Crystal & Space group & System & Method & Remark & Result \\
\hline
Pd4Cu3In2 & C2/m & (100) surface, 8.0 Å film & HSE06 hybrid DFT & - & workfunction 4.35 eV \\
Bi₂ZnZr₆ & P-62m & - & optB88-vdW & - & average DOS within approximately ±0.4 eV of the Fermi level 0.768 states/eV per atom \\
CoAg3Al3 & R3m & (11-20) surface, 5.7 Å film & r2SCAN meta-GGA & doubtful: the cells may differ in a second way, such as a distortion that only some of them made, so their differences needn't come from the stated change & average DOS within approximately ±0.2 eV of the Fermi level 0.319 states/eV per atom; spin polarization near the Fermi level -11.27 % \\
SnNi₂U₂ & P4/mbm & Co_Ni, Co doping level: 25% & WC & - & average DOS within approximately ±0.4 eV of the Fermi level 1.925 states/eV per atom; spin polarization near the Fermi level 17.02 %; net spin magnetic moment per cell 1.759 Bohr magnetons; highest spin magnetic moment among all atomic sites 0.420 Bohr magnetons \\
AuRu₂Y₅ & Fmmm & Pd_Au, 1 out of 4 & r2SCAN meta-GGA & - & a-axis length 10.69 Å; cell length b 10.72 Å; length of lattice vector c 13.50 Å; ⟨d⟩ from the doped site to its 10 NNs 3.234 Å; per-atom volume change ΔV/V0 -0.328 % \\
Hg₄MgO₅ & I4/m & - & MACE-MPA-0 (machine-learned potential) & - & K0 64 GPa \\
CaAg2GeF8 & Cmmm & (010) surface, 11.4 Å film & r²SCAN+SOC & - & valence band maximum below the vacuum level 6.48 eV \\
Zn₂Ag₂Sr₃P₄ & P-3m1 & V_P⁰ (4-fold site), 33 atoms per supercell & DFT (PBEsol) & - & average displacement of first-nearest-neighbor atoms away from the defect site -0.063 Å; maximum host-atom displacement 0.557 Å \\
MoTi₂Ge₂Si₄ & C222 & - & PET-OMat-S (machine-learned potential) & - & Hill shear modulus 107.2 GPa; Young's modulus (Voigt–Reuss–Hill average) 259.6 GPa; νH 0.211; longitudinal sound speed in the polycrystalline material 7.163 km/s; transverse elastic wave velocity in the polycrystal 4.337 km/s; Debye temperature ΘD from the average sound velocity 584.7 K \\
GaZn₂LaGe & Cmme & Ni_Ge, 1 out of 6 & PET-OMat-S (machine-learned potential) & - & substitutional energy 0.18 eV \\
Ni₅Si & Pmmn & - & DFT (PBEsol) & - & net spin moment 0.04 Bohr magnetons per atom \\
Al₂Au₃ & R-3m & - & HISS & - & calculated VBM–CBM gap 0.00 eV \\